DFT results

We ran PET-OMat-S (machine-learned potential) on Ti6SeS5 (P-6m2) ((0001) biaxial strain, ε∥ = +1.5%, ε⊥ = 0) and found that its strain energy Es is 5.110 meV per atom and its average in-plane stress (tensile positive) is 3.425 GPa.
We ran CHGNet 0.3.0+D3(BJ) (machine-learned potential) on InGaO3 (R3c) (-1.5% isotropic strain within the (0001) plane) and found that its strain energy Es is 5.244 meV per atom and its average in-plane stress (tensile positive) is -5.075 GPa.
When AlGaSb2 (C2/m) ((001) biaxial strain, ε∥ = +2%, ε⊥ = 0) is calculated with PET-OMAD-S (machine-learned potential), the strain energy Es is 6.666 meV per atom and the average in-plane stress (tensile positive) is 2.264 GPa.
When Cu2ZnSnS4 (copper zinc tin sulphide) (I-4) (under +3.38% shear between [100] and [001]) is calculated with PET-MAD-S 1.6 (machine-learned potential), the strain energy Es is 2.995 meV per atom and the shear stress σs is 1.432 GPa.
When ZnMg4O5 (I4/m) (-1% isotropic strain within the (001) plane) is calculated with PET-OMAD-S (machine-learned potential), the strain energy Es is 1.916 meV per atom and the average in-plane stress (tensile positive) is -3.325 GPa.
When Al4PAs3 (P-43m) (-2% uniaxial strain along [001]) is calculated with GFN1-xTB (tight binding), the strain energy Es is 1.395 meV per atom and the σ (uniaxial, tension positive) is -0.998 GPa.
We ran GGA-PBE on Pb2SeTe (R-3m) (-0.5% isotropic strain within the (0001) plane) and found that its strain energy Es is 0.364 meV per atom and its average in-plane stress (tensile positive) is -0.321 GPa.
We ran MACE-MPA-0+D3(BJ) (machine-learned potential) on a sheet of WS2 (tungsten(IV) sulfide) (ΔL/L0 = +2% along the in-plane direction orthogonal to a shortest lattice vector, other dimensions clamped) and found that its strain energy Es is 5.365 meV per atom and its uniaxial stress as force per unit width (positive for tension) is 2.908 N/m.
We ran PET-OMat-S (machine-learned potential) on rocksalt holmium monoarsenide (+3% isotropic strain within the (110) plane) (remark: not the ground state) and found that its strain energy Es is 19.68 meV per atom and its average in-plane stress (tensile positive) is 4.187 GPa.
When InTe (indium(II) telluride) (Fm-3m) (ε = -3% along [001], all other strain components zero) is calculated with PET-OMat-S (machine-learned potential), the strain energy Es is 7.162 meV per atom and the σ (uniaxial, tension positive) is -2.582 GPa.
We ran Stillinger-Weber (force field) on HgZnSSe (Pmm2) (+3% isotropic strain within the (001) plane) and found that its strain energy Es is 11.36 meV per atom and its average in-plane stress (tensile positive) is 2.507 GPa.
We ran MACE-MPA-0 (machine-learned potential) on Zn4MgS5 (R3m) (+1.5% isotropic strain within the (0001) plane) and found that its strain energy Es is 3.822 meV per atom and its average in-plane stress (tensile positive) is 1.913 GPa.